Simulation summary

TASK predicts that CdGeIn2O5 (P3m1) (lattice fixed to that of CdGeGa2O5) has a directionally averaged hole effective mass (harmonic mean) of 1.352 mₑ.
When unstrained OSn (P4/nmm) is measured, the smallest direct gap is 2.27 eV. rev-vdW-DF2 gives OSn (P6_3mc) (lattice fixed to that of PbO) a calculated direct band gap of 1.812 eV.
SG4 gives F6H8N2Ti (P-3m1) (remark: doubtful: it includes the strain energy of another functional's geometry) a heat of formation of -1.68 eV per atom.
PET-MAD-S 1.6 (machine-learned potential) gives Mg4CdHgBe2Se8 (Pm) a K_0 of 50 GPa.